DFT results

RPBE//rev-vdW-DF2 gives the decomposition of surface-bound SiHF to surface-bound SiH and fluorine adatom on Mo(321) (remark: not checked against measurements) a reaction energy at infinite separation of the adsorbed species of -0.44 eV.
DFT-r2SCAN predicts that a Zn atom (bonded to 4 O at 1.95 to 2.09 Å) in amorphous In-Zn mixed oxide with a molar In-to-Zn ratio of 1:3 (sample 1, generated by quenching, no defect introduced) (remark: such values missed their lab check; a learned potential made the glass) has a QCC C_Q for Zn-67 of 21.9 MHz and a quadrupole asymmetry parameter η of 0.80.